At the r2SCAN level, monoclinic Y3Ni4Zn2 in C2/m, no. 12 shows a compression modulus of 100 GPa. According to r2SCAN+rVV10, monoclinic C6H8MnO4 in C2/c, no. 15 has a compression modulus of 29 GPa. According to r2SCAN, Ca4Au3Sn in R-3m has a compression modulus of 50 GPa. According to r2SCAN, tetragonal Ca2RhAgN in P4/mmm, no. 123 has a compression modulus of 82 GPa. According to r2SCAN, Ba2Ag2Al3 in C2/m has a compression modulus of 37 GPa. According to r2SCAN, orthorhombic AgCrHfSe4 in Imma, no. 74 has a compression modulus of 69 GPa. According to r2SCAN, Ni3Ge4 in C2/m has a compression modulus of 140 GPa. According to r2SCAN, tetragonal YPt2GaAl in I-4m2, no. 119 has a compression modulus of 136 GPa. According to r2SCAN, orthorhombic BaGaON in Pca2_1, no. 29 has a compression modulus of 94 GPa. According to r2SCAN+rVV10, Rb4H2S in I41/amd has a compression modulus of 15 GPa. According to r2SCAN, trigonal SrPdPt2Ge2 in P-3m1, no. 164 has a compression modulus of 104 GPa. According to r2SCAN, orthorhombic Y2RhSi in Amm2, no. 38 has a compression modulus of 90 GPa. According to r2SCAN, Ba4ZnSi3 in Pmm2 has a compression modulus of 28 GPa. At the r2SCAN level, hexagonal ErAgSi in P-62m, no. 189 shows a compression modulus of 100 GPa. At the r2SCAN+rVV10 level, monoclinic C2H4AgN3S2 in P2_1/c, no. 14 shows a compression modulus of 20 GPa. According to r2SCAN+U, monoclinic V3O4F2 in Pc, no. 7 has a compression modulus of 181 GPa. At the r2SCAN level, hexagonal Zr3CoNiRhAl3 in P-6, no. 174 shows a compression modulus of 148 GPa. According to r2SCAN, YAgSi2 in Cmcm has a compression modulus of 101 GPa. According to r2SCAN, MgZrIrPt in I-4m2 has a compression modulus of 180 GPa. According to r2SCAN, Sr10Al4Si6O in Immm has a compression modulus of 44 GPa. At the r2SCAN+U level, Rh2O3(II)-type Fe2O3 shows a compression modulus of 215 GPa. Experimentally, Fe2O3 (R-3c) has a bulk modulus of 206.6 GPa (adiabatic). According to r2SCAN, tetragonal Sc2PdGa9 in P4/mmm, no. 123 has a compression modulus of 87 GPa. At the r2SCAN level, Cr2Pt9Ga in P4/mmm shows a compression modulus of 238 GPa. According to r2SCAN, tetragonal CrMnIr6 in P4/mmm, no. 123 has a compression modulus of 307 GPa.